We ran r2SCAN meta-GGA on Fe2ErSi2 (No. 139) and found that its interband ε2 (0.5 eV) is 40, its interband ε2 (0.75 eV) is 32, its interband ε2 (1 eV) is 26, its interband ε2 (1.25 eV) is 22, its interband ε2 (1.5 eV) is 20 and its interband ε2 (2 eV) is 15.

When CoP3 (Im-3) is calculated with r2SCAN meta-GGA, the interband ε2 (0.5 eV) is 0.03, the interband ε2 (0.75 eV) is 0.05, the interband ε2 (1 eV) is 0.40, the interband ε2 (1.25 eV) is 0.65, the interband ε2 (1.5 eV) is 0.85 and the interband ε2 (2 eV) is 4.6.

When tetragonal molybdenum digermanide is calculated with r2SCAN meta-GGA, the interband ε2 (0.5 eV) is 3.3, the interband ε2 (0.75 eV) is 4.0, the interband ε2 (1 eV) is 5.4, the interband ε2 (1.25 eV) is 7.6, the interband ε2 (1.5 eV) is 7.0 and the interband ε2 (2 eV) is 32.

When ScZr$_4$Pd$_5$ (P4/mmm, No. 123) is calculated with r2SCAN meta-GGA, the interband ε2 (3 eV) is 5.2 and the interband ε2 (5 eV) is 12.

We ran r2SCAN meta-GGA on SrAg$_3$Cd$_2$ (P6/mmm, No. 191) and found that its interband ε2 (0.5 eV) is 36, its interband ε2 (0.75 eV) is 51, its interband ε2 (1 eV) is 36, its interband ε2 (1.25 eV) is 24, its interband ε2 (1.5 eV) is 12 and its interband ε2 (2 eV) is 6.0.

When BaMgAuAl$_2$ (Imm2, No. 44) is calculated with r2SCAN meta-GGA, the interband ε2 (0.5 eV) is 41, the interband ε2 (0.75 eV) is 32, the interband ε2 (1 eV) is 32, the interband ε2 (1.25 eV) is 28, the interband ε2 (1.5 eV) is 23 and the interband ε2 (2 eV) is 22.

We ran r2SCAN meta-GGA on BaCuIn$_3$ (I4mm, No. 107) and found that its interband ε2 (3 eV) is 13 and its interband ε2 (5 eV) is 4.8.

We ran r2SCAN meta-GGA on Mg3Pd2In2 (R-3m) and found that its interband ε2 (0.5 eV) is 39, its interband ε2 (0.75 eV) is 24, its interband ε2 (1 eV) is 21, its interband ε2 (1.25 eV) is 23, its interband ε2 (1.5 eV) is 16 and its interband ε2 (2 eV) is 20.

When CeZrTaN$_3$ (P2$_1$/m, No. 11) is calculated with r2SCAN meta-GGA, the interband ε2 (3 eV) is 7.8 and the interband ε2 (5 eV) is 7.7.

When Zr$_4$C$_2$AsS (P$\bar{6}$m2, No. 187) is calculated with r2SCAN meta-GGA, the interband ε2 (0.5 eV) is 24, the interband ε2 (0.75 eV) is 20, the interband ε2 (1 eV) is 24, the interband ε2 (1.25 eV) is 24, the interband ε2 (1.5 eV) is 20 and the interband ε2 (2 eV) is 12.

When BaAg$_2$Zn$_3$ (C2/m, No. 12) is calculated with r2SCAN meta-GGA, the interband ε2 (3 eV) is 7.0 and the interband ε2 (5 eV) is 3.4.

We ran r2SCAN meta-GGA on NbVAl2 (I4/mmm) and found that its interband ε2 (3 eV) is 15 and its interband ε2 (5 eV) is 7.8.

When Sc$_2$Sn$_3$Bi (I4$_1$/amd, No. 141) is calculated with r2SCAN meta-GGA, the interband ε2 (0.5 eV) is 95, the interband ε2 (0.75 eV) is 57, the interband ε2 (1 eV) is 42, the interband ε2 (1.25 eV) is 33, the interband ε2 (1.5 eV) is 27 and the interband ε2 (2 eV) is 21.

We ran r2SCAN meta-GGA on BaNi$_5$InP$_2$ (P4/mmm, No. 123) and found that its interband ε2 (0.5 eV) is 42, its interband ε2 (0.75 eV) is 25, its interband ε2 (1 eV) is 23, its interband ε2 (1.25 eV) is 16, its interband ε2 (1.5 eV) is 14 and its interband ε2 (2 eV) is 13.

When Sc3Ir2Zn (P4/mmm) is calculated with r2SCAN meta-GGA, the interband ε2 (0.5 eV) is 50, the interband ε2 (0.75 eV) is 44, the interband ε2 (1 eV) is 48, the interband ε2 (1.25 eV) is 37, the interband ε2 (1.5 eV) is 26 and the interband ε2 (2 eV) is 14.

When La$_5$YN$_5$ (C2/m, No. 12) is calculated with r2SCAN meta-GGA, the interband ε2 (0.5 eV) is 9.6, the interband ε2 (0.75 eV) is 3.7, the interband ε2 (1 eV) is 2.0, the interband ε2 (1.25 eV) is 1.6, the interband ε2 (1.5 eV) is 1.4 and the interband ε2 (2 eV) is 2.6.